hydroxylated monoclinic HfO2(-111), with 2.3 terminal OH and 2.3 bridging OH per nm², band of the O-H stretch of OH bonded to Hf (3 modes per cell), 1.3 nm² cell by DFT (PBEsol) (remark: not checked against measurements) → infrared intensity (per cell, field normal to the surface) 32 km/mol
4H-silicon carbide (P6₃mc, no. 186), P-H pair (P_Si–Hᵢ), on the hexagonal site of Si, net spin 1 μB at charge +1 and 0 μB at charge 0, in a metastable form at charge +1 by HSE06 hybrid DFT (remark: one charge is never the lowest (negative U); such values missed their lab check) → relaxation energy (charge +1, from the geometry of charge 0) 0.76 eV, Huang Rhys factor (charge +1, from the geometry of charge 0) 12, effective phonon energy (charge +1, along the +1/0 configuration coordinate) 59 meV, relaxation energy (charge 0, from the geometry of charge +1) 0.81 eV, Huang Rhys factor (charge 0, from the geometry of charge +1) 11, effective phonon energy (charge 0, along the +1/0 configuration coordinate) 72 meV
wurtzite AlN with 8.33% Mg and 8.33% Hf on the cation sublattice, (0001) film at -2% biaxial strain, one quasi-random Al40Mg4Hf4N48 cell, single domain by r²SCAN+rVV10 (remark: this method missed its lab check) → piezoelectric constant d33,f of a clamped film (along its normal) 4.11 pm/V
gaseous RuO(C2H5)Cp(CO) by ωB97X-D3(BJ) → dipole moment 3.42 D
rutile titanium dioxide (P4₂/mnm, no. 136), Cu in an interstitial position (Cuᵢ) by r²SCAN with HSE06 band edges (remark: a further charge may be stable; a lower state may be missing) → highest stable charge 3 e, lowest stable charge 0.00 e
WC (P-6m2), Co migration by the vacancy mechanism, on C's site, paired with a vacancy of C, rich limits set by the pure elements or spontaneous vacancies, ignoring other compounds by r2SCAN meta-GGA (remark: this method missed its lab check; diffusion in real samples may be far faster) → activation energy of diffusion with equilibrium vacancies (W-rich) 4.74 eV, activation energy of diffusion with equilibrium vacancies (C-rich) 5.20 eV
hydrogen-terminated silicon (111) with one hydrogen atom on each outermost silicon atom, adsorbed product of the step Si-H* + SiMe3(NMe2) → Si-SiMe3* + HNMe2, coverage 0.87 per nm² by r²SCAN on r²SCAN+rVV10 geometries (remark: the product may have lower forms) → shift of the vacuum level by the adsorbate (relative to the adsorbate-free surface) -0.34 eV
pristine ruthenium (0001) substrate, O atom (in C4CrO4; bonded to C; one of 2 alike) of reacted Cr(CO)6 (split into C4CrO4 (on Ru) and 2 × CO (on Ru)), coverage 0.99 per nm² by r²SCAN ΔSCF on r²SCAN+rVV10 geometries (remark: not checked against measurements; other products may be lower) → initial-state part of the O 1s shift (relative to O bonded to C in gaseous Cr(CO)6, after adding the adsorbate-free surface's work function) -0.78 eV
wurtzite zinc oxide (P6₃mc, no. 186), Ag-for-Zn substitution (Ag_Zn), charge +1, spin 1, about Cs symmetry, nucleus: O with 3 Zn at 2.02 Å and 1 Ag at 2.13 Å, 2.13 Å from the atom with the most spin, mean of 2 alike by r²SCAN on HSE06 geometries → quadrupole coupling eQVzz/h of ¹⁷O -4.53 MHz, net spin on the atom (in its Voronoi cell) 0.296 electrons
single C atom adsorbed on the fcc Al(111) surface in each periodic cell, 111 Å² surface cell by r2SCAN meta-GGA → mean Al-C bond length between added atoms and the substrate 1.96 Å
amorphous mixed oxide of indium, gallium and zinc in the atomic proportions 1:3:2, O atom (bonded to 1 In, 1 Ga and 1 Zn; 2.57 Å from the defect) at an O vacancy holding one H (charge +1; as H on metal; the missing O was bonded to 1 In, 1 Ga and 2 Zn; nearest metals Ga at 1.8 Å, Zn at 1.9 Å, In at 2.4 Å, Zn at 2.6 Å and Ga at 3.6 Å) by r2SCAN meta-GGA (remark: not checked against measurements; a learned potential made the glass; without the cell's charged background, about 0.2 eV higher per unit of positive charge; with the core hole its sign may differ) → initial-state O 1s binding-energy shift (relative to its element's mean in the defect-free film) -0.12 eV, initial-state O 1s binding-energy shift (relative to the same atom without the defect) -0.21 eV
SiCl₄ adsorption complex on fully NH-terminated TiN(111), the NH sitting in the following N layer positions, coverage 1.08 per nm², intact by r²SCAN+rVV10 (remark: an idealized termination) → deformation energy of the surface 0.00 eV, deformation energy of the adsorbate 0.00 eV, interaction energy of the deformed adsorbate and surface -0.40 eV, nonlocal dispersion term of the adsorption energy -0.32 eV, zero-point energy change on adsorption 0.01 eV, highest harmonic wavenumber of the adsorbate 615 cm-1
amorphous fluorinated silicon oxide (SiOF) with 7 at.% fluorine (simulation cell Si₃₆F₈O₆₈), reaction Si-O + H2 → Si-H + H-O of one molecule with one Si-O bond, at one 1.62 Å bond picked as typical, with the attacked Si bonded to 4 O, and the leaving O to 2 Si at an angle of 142° to the bond by PBE0-D3(BJ) on r²SCAN+rVV10 geometries (remark: barely checked against measurements; the glass is a bond-switching model; probably about 0.2 eV too low, to judge by coupled cluster on molecules) → transition-state energy (relative to the free gas and the empty glass) 2.57 eV, activation barrier (from the molecule's lowest state beside the bond) 2.72 eV
amorphous mixed oxide of indium, gallium and zinc in the atomic proportions 1:1:2, Zn atom (bonded to 4 O; 3.23 Å from the defect) at an O vacancy holding one H (charge +1; as H on metal; the missing O was bonded to 1 In, 1 Ga and 1 Zn; nearest metals Ga at 1.6 Å, In at 2.1 Å, Zn at 2.4 Å, Zn at 3.2 Å and Zn at 3.3 Å) by r2SCAN meta-GGA (remark: such values missed their lab check; a learned potential made the glass; the sign means little, as η is near 1) → quadrupole coupling C_Q of ⁶⁷Zn 33.0 MHz, field-gradient asymmetry η 0.92
dissociative electron attachment to gas-phase B(CF₃)Cl₂ yielding B(CF₃)Cl⁻ + Cl by ωB97M-V//ωB97X-D3(BJ) (remark: not checked against measurements; a ground state's spin is unsure) → thermochemical threshold energy at 0 K 3.70 eV
β-Si₃N₄(0001) (NH₂: 6.0 nm⁻², NH: 6.0 nm⁻²), etch step (*N)2(*NH)SiBr + HF(g) + H2O(g) → (*N)2(*NH)SiF + HBr(g) + H2O(g) (HF replacing Br, with H2O as the proton's relay), 1.50 nm² cell by r²SCAN+rVV10 → zero-point correction to the co-adsorption energy of both molecules before reaction 0.16 eV, zero-point correction to the reaction energy (from the separated reactants to the separated products) -0.03 eV